Calculated properties

At the r2SCAN level, an O atom (bonded to 2 In, 1 Ga and 1 Zn; 2.90 Å from the defect) at an O vacancy holding one H (charge -1; as H on metal; the missing O was bonded to 1 In, 1 Ga and 2 Zn; nearest metals Ga at 1.7 Å, Zn at 1.9 Å, Zn at 1.9 Å, In at 2.6 Å and Ga at 3.2 Å) in amorphous InGaZnO_x (In/Ga/Zn molar ratio 4/2/3) (remark: not checked against measurements; a learned potential made the glass; metals trap two of the electrons, and in HSE06 such forms are almost never as stable as charge +1; without the cell's charged background, about 0.2 eV higher per unit of positive charge; with the core hole its sign may differ) shows an initial-state O 1s core-level binding energy shift relative to the O average in the defect-free film of 0.40 eV and an initial-state ΔBE(O 1s) vs. the same atom without the defect of -0.25 eV.
At the r2SCAN+rVV10 level, a bilayer of PtSSe (Se-Pt-S from the bottom) on GaS with its upper layer shifted 5/12 of the cell's long diagonal from AbbA AcB stacking (sites lettered from the bottom, anions in capitals, strained to a common lattice, AbbA BaC is at 1/3) (remark: not checked against measurements) shows a relative stacking energy (AbbA BaC set to zero) of 8.07 meV per unit cell, a van der Waals gap (distance between facing atomic planes) of 3.287 Å and a potential step ΔV (upper minus lower vacuum) of -800.3 mV.
At the r2SCAN+rVV10 on r2SCAN geometries level, the recoil ejection of SiBr from the surface of bromine-modified silicon (100) (starting surface: clean, p(2×2) asymmetric dimers, amount added: 5.1 atoms/nm²) (kick along the outward normal to the group SiBr as a whole, which has 3 Si-Si bonds to the surface and whose Si lies 2.10 Å below the highest atom, 1.18 nm² cell at 0 K) (remark: the same calculation in r2SCAN missed its lab check on differences between elements' cohesive energies) shows a frozen-fragment dissociation energy for loss of neutral SiBr of 6.38 eV.
At the r2SCAN ΔSCF level, a Zn atom (with a share of the trapped electrons; neighbours O at 1.99, 2.02 and 2.03 Å; nearest metal Zn at 2.61 Å; 1.51 Å from the defect) at an O vacancy (charge 0; the missing O was bonded to 4 Zn; nearest metals Zn at 1.5 Å, Zn at 1.6 Å, Zn at 1.9 Å, Zn at 2.2 Å and Zn at 3.1 Å) in a-GaZnO (Ga:Zn = 1:2) (remark: not checked against measurements; a learned potential made the glass) shows a Zn 2p core-level shift (CLS) from the mean Zn binding energy in the pristine film of 0.20 eV.
According to rev-vdW-DF2, the reaction SiI2OC(CH3)(CHC(CH3)(O))* → acac* + SiI2* on Ni/Si-terminated NiSi(010) (axes b < a < c) (acac: acetylacetonate) (remark: the saddle has no imaginary mode on a rigid slab; the barrier may be too low, as DFT didn't follow the whole path) has an O-Si separation at the saddle point for the dissociating bond of 2.56 Å, a total net Bader charge of the adsorbed species in the TS geometry of -1.70 e and a ZPE(TS) − ZPE(reactant state) of -0.05 eV.
According to PBEsol, the band of the antisymmetric N-C stretch of CH3 bonded to N (mixed with the rock of CH3 bonded to N; the 3rd highest in wavenumber of 3 such; 2 modes per cell) at the reacting site after the step Hf(NMe2)4 → Hf(NMe2)3* + NMe2* on uncovered AlN(10-10) (0.9 nm² cell) (remark: not checked against measurements; the product may have lower forms; rough, from few k-points) has an infrared intensity per cell, sum of the two in-plane polarizations of 7.3 km/mol.
According to PBEsol (partly with r2SCAN force constants) + T-matrix and Boltzmann transport, a Pt_Al center in alpha-aluminium oxide (charge -3, Pt relaxed off the site, no free-carrier scattering, 1e20 defects/cm³, 300 K, relaxation-time approximation) (remark: the same calculation in r2SCAN missed its lab check on dopants that give free carriers; the defect's scattering is probably a little low; may not be converged in the phonon mesh) has a 50% accumulation frequency of the lattice thermal conductivity of 5.2 THz and a phonon MFP at 50% thermal conductivity accumulation of 19 nm.
According to G0W0@ωB97X-D3(BJ)//ωB97X-D3(BJ), gaseous Cu(dmap)2 (name: bis(1-dimethylamino-2-propoxo)copper) (remark: not checked against measurements) has a binding energy of occupied level 31, counted from the highest, with levels of like energy grouped of 13.4 eV, a binding energy of occupied level 32, counted from the highest, with levels of like energy grouped of 13.7 eV, a binding energy of occupied level 33, counted from the highest, with levels of like energy grouped of 13.9 eV, a binding energy of occupied level 34, counted from the highest, with levels of like energy grouped of 14.2 eV, a binding energy of occupied level 35, counted from the highest, with levels of like energy grouped of 14.3 eV and a binding energy of occupied level 36, counted from the highest, with levels of like energy grouped of 14.3 eV.
At the HSE06 on r2SCAN geometries level, Al on Cd's site at the perfect screw dislocation in CdTe in F-43m (Burgers vector 1/2⟨110⟩, line along ⟨110⟩, core structure: shuffle set, in the middle of a six-membered ring, one defect per 18.5 Å of line) (remark: the same calculation in r2SCAN missed its lab check in Si) shows a defect–dislocation interaction energy, attraction counted as positive, Fermi energy 0.12 eV above the valence band edge of 0.09 eV and a defect–dislocation interaction energy, attraction counted as positive, Fermi energy 1.41 eV above the valence band edge of 0.09 eV.
According to harmonic transition-state theory on r2SCAN+rVV10//rev-vdW-DF2, SiHCl(ads) → SiCl(ads) + H(ads) on C54-TiSi2(131) (Si/Ti termination, a < b < c) (remark: the same calculation in rev-vdW-DF2 missed its lab check on barriers; further bonds break past the saddle) has a base-10 logarithm of the forward reaction rate constant in s⁻¹ at 200 °C of 8.3, a base-10 logarithm of the forward reaction rate constant in s⁻¹ at 300 °C of 9.2, a base-10 logarithm of the forward reaction rate constant in s⁻¹ at 400 °C of 9.8 and a log10 of the reverse rate constant in s⁻¹ at 300 °C, per site at unit coverages of 12.0.
At the r2SCAN with semicore states level, an O atom (bonded to 2 In and 2 Ga at 1.87 to 2.34 Å) in a-InGaO (In:Ga = 1:2) (defect-free, quenched sample 5) (remark: such values missed their lab check; a learned potential made the glass) shows a C_Q(¹⁷O) of -2.74 MHz.
At the HSE06-D3(BJ)//r2SCAN+rVV10 level, the etch step (*F)2GaF2 → the surface without it + GaF3(g) (GaF3 leaving; once the site has reacted with 3 F2) on clean (110) surface of GaSb (1.58 nm² cell) (remark: not checked against measurements; its electronic state is in doubt; other bonds change too) shows a reaction energy including product desorption of 1.34 eV.